Rh2Ca13 (No. 2); r²SCAN; number of interstitial electrons per formula unit 0.50
Ru3Zr5 (No. 123); r²SCAN; number of interstitial electrons per formula unit 0.25
Ti5Zr (No. 189); r²SCAN; number of interstitial electrons per formula unit 0.28
In2Ba5Sb (No. 140); r²SCAN; number of interstitial electrons per formula unit 0.09
Pd2Lu5Sb (No. 140); r²SCAN; number of interstitial electrons per formula unit 0.10
Lu2Ca (No. 227); r²SCAN; number of interstitial electrons per formula unit 0.03
Al8ZnPd2 (No. 12); r²SCAN; number of interstitial electrons per formula unit 0.88
Ti5Ir3 (P4/mmm); r²SCAN; number of interstitial electrons per formula unit 0.39
Zn2Ti5 (No. 12); r²SCAN; number of interstitial electrons per formula unit 0.33
Sc3CBi (No. 63); r²SCAN; number of interstitial electrons per formula unit 0.15
Ga2FeY8 (No. 12); r²SCAN; number of interstitial electrons per formula unit 0.18
MgY4 (No. 166); r²SCAN; number of interstitial electrons per formula unit 0.32
Sc8SbTe3 (No. 6); r²SCAN; number of interstitial electrons per formula unit 0.20
RhCoTi4 (No. 123); r²SCAN; number of interstitial electrons per formula unit 0.37
CoLa2CaBa (No. 123); r²SCAN; number of interstitial electrons per formula unit 0.12
Ca3Mg2Ag3 (P63/mcm); r²SCAN; number of interstitial electrons per formula unit 0.08
La8CN3 (C2/m); r2SCAN+rVV10; number of interstitial electrons per formula unit 0.22
Ag6Mg6La (No. 71); r²SCAN; number of interstitial electrons per formula unit 0.20
HfMg14Sb (No. 38); r²SCAN; number of interstitial electrons per formula unit 0.58
AuCu2Ti3 (No. 99); r²SCAN; number of interstitial electrons per formula unit 0.22
Sr5Au3 (I4/mcm); r²SCAN; number of interstitial electrons per formula unit 0.16
Ti (R-3m); r²SCAN; number of interstitial electrons per formula unit 0.07
NbTi8 (No. 139); r²SCAN; number of interstitial electrons per formula unit 0.52
PtY3N (No. 63); r²SCAN; number of interstitial electrons per formula unit 0.06
CeScSi (I4/mmm); r²SCAN; number of interstitial electrons per formula unit 0.05
Al8GaRh2 (No. 12); r²SCAN; number of interstitial electrons per formula unit 0.98
Ti3Hf2Sc (No. 189); r²SCAN; number of interstitial electrons per formula unit 0.20
Ag3Mg2La3 (No. 193); r²SCAN; number of interstitial electrons per formula unit 0.11
Zr4Ti3 (P63/m); r²SCAN; number of interstitial electrons per formula unit 0.09
Au3PdBa8 (No. 166); r2SCAN+rVV10; number of interstitial electrons per formula unit 0.04
GaZnZr4 (No. 97); r²SCAN; number of interstitial electrons per formula unit 0.10
AgNi3Ti8 (No. 123); r²SCAN; number of interstitial electrons per formula unit 0.80